According to N12-SX, a neutral Se interstitial (Se$_\text{i}$) in trigonal Sn$_3$Ge$_3$Se$_5$Te (P3m1) (supercell size: 36 atoms) has a computed gap between filled and empty levels of 0.072 eV.
According to mBJ, Sr4IrO6 (R-3c) has a computed widest gap near the Fermi level of 2.713 eV and a computed gap between filled and empty levels of 0.000 eV.
At the HSE06 level, a (0 1 0)-oriented monoclinic NiGeP$_3$ surface (Cc) (21.1 Å thick layer) (remark: doubtful: it includes the strain energy of another functional's geometry) shows a surface energy of 0.68 J/m2.
According to MS1, orthorhombic intermetallic V$_3$Ir$_5$ (Amm2) has a computed band gap of 0.00 eV.
According to HSE06, an ultrathin sheet of Bi$_2$Se$_2$Te (remark: doubtful) has an ionization energy of 5.84 eV.
According to HISS+SOC, Sn4TeS7 (P3m1) has a computed band gap of 1.55 eV.
At the PET-OMAD-S+D3(BJ) (machine-learned potential) level, Zn5In2TeSe7 (Cm) shows an energy of formation of -0.51 eV/atom.
According to PBEsol+DMFT, Ru substituting for Nb (RuNb) in M-fergusonite LuNbO$_4$ (with 12.5% ruthenium) has a largest lasting moment of a d shell in the paramagnet of 0.782 μB and a largest instantaneous moment of a d shell of 1.567 μB.
According to r2SCAN+D3(BJ)-ATM, the (100) surface of Hf2TiGa2 (P4/mbm) (10.4 Å film) (remark: doubtful: it includes the strain energy of another functional's geometry) has a surface energy of 2.49 J/m2.
According to AM05, Sn substituting for Ga (SnGa) in cubic intermetallic Ir$_2$ZnGa (Fm-3m) (1 out of 8) (remark: doubtful: it includes the strain energy of another functional's geometry) has a substitution energy of 0.61 eV.
At the optPBE-vdW level, a (0 1 0)-oriented monoclinic Rb$_2$ZrCl$_4$Br$_2$ surface (C2/m) (3.6 Å thick layer) shows an ionization energy of 6.90 eV.
According to LDA, orthorhombic intermetallic Zr$_4$Zn$_6$Al$_3$Sn$_3$ (Fmmm) has a density of states within about 0.4 eV of the Fermi level of 0.308 states/eV per atom.
At the rVV10 level, an ultrathin sheet of rhombohedral SiSbSe$_3$ (R-3) (1-layer slab) shows an ionization energy of 5.63 eV.
At the r2SCAN level, neutral Zn on the Sr site (ZnSr) in hexagonal SrZnOTe (P6$_3$mc) (32 atoms per supercell, pure elements as reference) shows a defect formation energy of 4.44 eV.
According to PBEsol, the (100) surface of Be4B (P4/nmm) (5.0 Å film) has a density of states within about 0.2 eV of the Fermi level of 0.237 states/eV per atom.
At the HSE12 level, a (1 1 0)-oriented orthorhombic Ag$_2$HgGeS$_2$Te$_2$ surface (Fmm2) (6.0 Å thick layer) (remark: doubtful: this k-mesh is coarse for a metal) shows an electron affinity of 3.73 eV.
According to WC, tetragonal magnesium cadmium mercury selenide Mg$_2$CdHgSe$_4$ (I-4) has a mean electron mass of 0.12 m_e.
According to PBEsol, cubic intermetallic Mn$_2$FeGa (Fm-3m) has a density of states within about 0.4 eV of the Fermi level of 1.028 states/eV per atom, a spin polarisation near the Fermi level of 30.07 % and a largest spin moment on one atom of 2.585 μB.
At the r2SCAN level, the (010) surface of Ba6IrO2 (C2/m) (8.7 Å film) shows a work function of 2.24 eV.
At the r2SCAN level, a (0 1 0)-oriented monoclinic hafnium niobium nickel silicide HfNbNiSi$_2$ surface (C2/m) (7.6 Å thick layer) shows a work function of 4.34 eV.
At the PBEsol level, cubic thallium tantalum fluoride TlTaF$_6$ (Fm-3m) shows a computed smallest direct gap of 5.154 eV.
According to optPBE-vdW, Sb substituting for Ge (site 1 of 3) in Ge3Si (Pmma) (1 in 24) (remark: doubtful: it includes the strain energy of another functional's geometry) has a substitution energy of 0.95 eV.
According to PBEsol, orthorhombic intermetallic Rh$_5$CuAl$_6$ (Immm) (remark: without LO-TO splitting) has a top optical phonon of 371 cm-1.
According to vdW-DF3-opt1, MgTaIr2 (P4/mmm) has a density of states within about 0.2 eV of the Fermi level of 0.604 states/eV per atom and a mean Fermi velocity of 5.447 10⁵ m/s.
At the r2SCAN level, a (1 0 0)-oriented tetragonal La$_2$Fe$_2$O$_3$S$_2$ surface (I4/mmm) (5.9 Å thick layer) shows a net moment of 0.89 μB/atom.
According to PBEsol, cubic intermetallic Ti$_6$ZnBi (Pm-3) has a density of states within about 0.4 eV of the Fermi level of 1.374 states/eV per atom.
At the PET-OMAD-S (machine-learned potential) level, orthorhombic intermetallic Ca$_2$Ir$_2$Ga (Immm) shows a bulk modulus of 98 GPa.
At the WC level, FePt4Ni4 (I4/mmm) shows a net moment of 0.79 μB/atom.
At the AM05 level, a (0 1 0)-oriented monoclinic lanthanum cobalt carbide LaCoC$_2$ surface (Cc) (13.5 Å thick layer) shows an ionization energy of 2.56 eV.
According to PBEsol, a (10-10)-oriented film of intermetallic Mg$_2$Eu (ca. 11 Å thick, outermost europium exchanged for yttrium) has a work function of 3.35 eV.
According to PET-OMat-S (machine-learned potential), orthorhombic Sr$_4$Pd$_2$LiCuAs$_4$ (Imm2) has a volume of 23.8 Å³/atom.
According to HSE06, a neutral Hf vacancy in HfZrRuRh (F-43m) (32-atom cell, from the pure elements) (remark: doubtful: it includes the strain energy of another functional's geometry) has a defect formation energy of 1.92 eV.